monoclinic NiP2, ISPIN = 1 / r²SCAN / theoretical minimum vertical gap between the valence and conduction bands: 0.55 eV [measured: NiP2 (C2/c): optical gap = 0.73 eV (300 K, direct)]
tetragonal GaTi3Ge2Sb2Te in P-4m2 / r²SCAN / volume: 19.1 Å3/atom